DFT results

At the r2SCAN+rVV10 level, Lu/Nb co-substituted HfO2 (monoclinic, P21/c) with cation fractions of 6.25% and 6.25%, respectively (zero stress, one Hf28Lu2Nb2O64 special quasirandom structure (SQS)) shows an ECN of Lu of 6.7, a mean bond length around Lu of 2.214 Å, an ECN of Hf of 6.7, a mean bond length around Hf of 2.126 Å, an ECN of Nb of 6.5 and a mean bond length around Nb of 2.043 Å.
At the r2SCAN+rVV10 level, monoclinic (P21/c) Hf0.5Zr0.5O2 with Lu on 12.5% of the cation sites and compensating vacancies on 3.12% of the O sites (stress-free, one quasi-random Hf14Zr14Lu4O62 cell) shows an ECN of Lu of 6.5, a mean bond length around Lu of 2.221 Å, an ECN of Hf of 6.5, a mean bond length around Hf of 2.117 Å, an ECN of Zr of 6.6 and a mean bond length around Zr of 2.136 Å.
According to r2SCAN+rVV10, polar o-Hf0.5Zr0.5O2 with 6.25% of the cations replaced by Lu and 1.56% of the O sites left vacant as compensation ((001) film, in-plane biaxial strain +2%, a single quasi-random Hf15Zr15Lu2O63 configuration) has an ECN of Lu of 6.3, a mean bond length around Lu of 2.234 Å, an ECN of Hf of 6.6, a mean bond length around Hf of 2.143 Å, an ECN of Zr of 6.5 and a mean bond length around Zr of 2.153 Å.
At the r2SCAN+rVV10 level, tetragonal P42/nmc HfO2 with Lu and Ta substituting 12.5% and 12.5% of the cations, respectively (zero stress, one Hf24Lu4Ta4O64 special quasirandom structure (SQS)) shows an ECN of Lu of 7.6, a mean bond length around Lu of 2.276 Å, an ECN of Hf of 6.7, a mean bond length around Hf of 2.140 Å, an ECN of Ta of 5.0 and a mean bond length around Ta of 1.957 Å.
At the r2SCAN+rVV10 level, Lu/Ta co-substituted ZrO2 (monoclinic, P21/c) with cation fractions of 12.5% and 12.5%, respectively (zero stress, one Zr24Lu4Ta4O64 special quasirandom structure (SQS)) shows an ECN of Lu of 6.7, a mean bond length around Lu of 2.217 Å, an ECN of Zr of 6.7, a mean bond length around Zr of 2.141 Å, an ECN of Ta of 6.5 and a mean bond length around Ta of 2.044 Å.
According to r2SCAN+rVV10, O-deficient, Lu-doped monoclinic ZrO2 (P21/c), 6.25% of cation sites holding Lu and 1.56% of O sites empty for charge neutrality (in-plane lattice fixed to the polar phase's (001) plane at +2% biaxial strain, most stable orientation of this phase, one Zr30Lu2O63 special quasirandom structure) has an ECN of Lu of 6.3, a mean bond length around Lu of 2.203 Å, an ECN of Zr of 6.6, a mean bond length around Zr of 2.139 Å, an ECN of O of 3.4 and a mean bond length around O of 2.143 Å.
At the r2SCAN+rVV10 level, Lu/Ta co-substituted Hf0.5Zr0.5O2 (monoclinic, P21/c) with cation fractions of 3.12% and 3.12%, respectively (zero stress, one Hf15Zr15LuTaO64 special quasirandom structure (SQS)) shows an ECN of Lu of 6.8, a mean bond length around Lu of 2.219 Å, an ECN of Hf of 6.7, a mean bond length around Hf of 2.128 Å, an ECN of Zr of 6.7 and a mean bond length around Zr of 2.140 Å.
According to r2SCAN+rVV10, anatase TiO2 with 2 Lu for Ti and 1 O vacancy in 12 formula units (lowest arrangement found, stress-free, space group P1) (remark: not checked against measurements) has an ECoN(Lu) of 5.9, a largest Lu displacement magnitude u_max from ideal positions of 0.20 Å and a largest O displacement magnitude u_max from ideal positions of 0.57 Å.
According to r2SCAN+rVV10, tetragonal P42/nmc ZrO2 with Lu and Nb substituting 6.25% and 6.25% of the cations, respectively (zero stress, one Zr28Lu2Nb2O64 special quasirandom structure (SQS)) has an ECN of Lu of 7.6, a mean bond length around Lu of 2.275 Å, an ECN of Zr of 6.7, a mean bond length around Zr of 2.153 Å, an ECN of Nb of 4.4 and a mean bond length around Nb of 1.930 Å.
According to r2SCAN+rVV10, tetragonal (P42/nmc) HfO2 with Lu on 6.25% of the cation sites and Ta on 6.25% of the cation sites (stress-free, one quasi-random Hf28Lu2Ta2O64 cell) (remark: the tetragonal cell is distorted, and is tetragonal only on average) has an ECN of Lu of 7.5, a mean bond length around Lu of 2.274 Å, an ECN of Hf of 6.6, a mean bond length around Hf of 2.133 Å, an ECN of Ta of 5.1 and a mean bond length around Ta of 1.966 Å.
At the r2SCAN+rVV10 level, an anatase TiO2 supercell of 8 formula units with 1 Ti replaced by Lu and 1 H added interstitially (most stable of the configurations tested, unstressed, monoclinic Cm) (remark: not checked against measurements) shows an ECoN(Lu) of 5.8, a largest Lu displacement magnitude u_max from ideal positions of 0.05 Å, a largest O displacement magnitude u_max from ideal positions of 0.67 Å, a mean bond distance around H of 0.973 Å, a shortest H bond length of 0.973 Å and an ECoN(H) of 1.